Calculated properties

With HSE06 on r²SCAN+rVV10 geometries, we obtain for an AbA-BcB-stacked parallel H-MoTe2 bilayer (at +1% biaxial strain, sites lettered from the bottom, anions in capitals) (remark: not checked against measurements) a valence band splitting at the K point (top two bands) of 65 meV and an electrostatic potential offset Δφ of the upper layer relative to the lower (averaged over atomic positions) of -54.5 mV.
Calculations on the polar AbA BcB configuration of parallel bilayer MoS2 (at +1% biaxial strain, sites lettered from the bottom, anions in capitals) with rev-vdW-DF2 with spin-orbit coupling (remark: not checked against measurements) yield a valence band splitting at the K point (top two bands) of 72 meV and an electrostatic potential offset Δφ of the upper layer relative to the lower (averaged over atomic positions) of -64.8 mV.
Calculations on the polar AbA BcB configuration of parallel bilayer WS2 (under a vertical pressure of 1 GPa, sites lettered from the bottom, anions in capitals) with rev-vdW-DF2 with spin-orbit coupling (remark: not checked against measurements) yield a valence band splitting at the K point (top two bands) of 88 meV and an electrostatic potential offset Δφ of the upper layer relative to the lower (averaged over atomic positions) of -74.9 mV.